According to PBE0-D3(BJ)//ωB97X-D3(BJ), fragmentation of a free LiBr molecule into atomic lithium and the Br⁻ anion upon electron capture (remark: not checked against measurements) has a thermochemical threshold energy at 0 K of 0.80 eV.